DFT results

| Compound | Space group | Method | Remark | Energy of mixing from CaGe2O5 and SrGe2O5 in the P-1 structure [meV/atom] |
|---|---|---|---|---|
| SrCaGe4O10 | P1 | MACE-MPA-0 (machine-learned potential) | doubtful | 1.110 |